compound & space group & system & theory & remark & surface energy [J/m2] \\
\hline
RbYS₂ & No. 166 & (10-14) face & r2SCAN meta-GGA & - & 0.40 \\
LiNdSn₂O₆ & No. 26 & (211) face & r2SCAN meta-GGA & may be polar & 1.59 \\